Simulation summary

crystal, symmetry, case, method, remark, surface energy [J/m2]
cubic HfNF (110) surface, F-43m, 9.1 Å slab, AM05, doubtful: it includes the strain energy of another functional's geometry, 1.15
tetragonal RuRhAl2 (110) surface, P4/mmm, 6.3 Å slab, r2SCAN, doubtful: it includes the strain energy of another functional's geometry, 2.38